Calculated properties

Q: What does r2SCAN on r2SCAN+rVV10 geometries give for a surface F atom (bonded to Si of the adsorbate; 1.9 Å below the adsorbate-free surface's top heavy atom) beside reacted Si2Cl6 (split into Cl5FSi2 (with F from the slab, on Hf) and Cl (on Hf)) on amorphous HfO2 with 6.7 F per nm² (coverage 0.84 per nm²) (remark: one small patch, and a learned potential made the glass; the surface is metastable, as it has a lower form; other products may be lower)?
A: The Bader charge on F in the ground state is -0.87 e and the final-state Bader charge of F, including the core-hole charge is -0.07 e.

Task: estimate the r2SCAN on r2SCAN+rVV10 geometries result for an F atom (bonded to 2 Ti of the surface) of reacted MoF6 (split into F4MoO (with O from the slab, on O and Ti) and 2 × F (on Ti)) on clean (110) face of TiO$_2$ in the rutile structure (adsorbed at a surface density of 0.87 × 10¹⁴ per cm²) (remark: other products may be lower).
Answer: Bader charge on F in the ground state -0.70 e, final-state Bader charge of F, including the core-hole charge 0.00 e and screening electrons gained by the adsorbate with the core hole (Bader count, which overstates charge transfer) 0.20

Q: What does r2SCAN on r2SCAN+rVV10 geometries give for an F atom (in CHF2; bonded to C; accepting an H bond from O; one of 2 alike) of reacted CF2 (turned into CHF2 (with H from the slab, on O)) on TiN(111) slab capped by a complete O plane in place of the next N plane, with one O–H bond per three capping O atoms (adsorbed at a surface density of 1.08 × 10¹⁴ per cm²) (remark: an idealized termination; other products may be lower)?
A: The Bader charge on F in the ground state is -0.68 e.

Task: estimate the r2SCAN on r2SCAN+rVV10 geometries result for an F atom (bonded to B, and to Zr of the surface; accepting an H bond from O; one of 2 alike) of intact adsorbed BF3 on (-111)-oriented monoclinic ZrO$_2$ after surface hydroxylation (4.5 × 10¹⁴ OH/cm² in bridging sites) (adsorbed at a surface density of 0.75 × 10¹⁴ per cm²) (remark: a bond of the surface opens).
Answer: Bader charge on F in the ground state -0.84 e, final-state Bader charge of F, including the core-hole charge -0.04 e, screening electrons gained by the adsorbate with the core hole (Bader count, which overstates charge transfer) 0.16 and range (max − min) of F 1s shifts over like atoms in the initial-state approximation 0.12 eV

Task: estimate the r2SCAN on r2SCAN+rVV10 geometries result for an F atom (bonded to Ti; accepting an H bond from O; one of 4 alike) of intact adsorbed TiF4 on (0001)-oriented crystalline SiO$_2$ (α-quartz) with 9.7 geminal surface hydroxyls per nm² (adsorbed at a surface density of 0.70 × 10¹⁴ per cm²).
Answer: Bader charge on F in the ground state -0.70 e, final-state Bader charge of F, including the core-hole charge 0.02 e, screening electrons gained by the adsorbate with the core hole (Bader count, which overstates charge transfer) 0.11 and range (max − min) of F 1s shifts over like atoms in the initial-state approximation 0.32 eV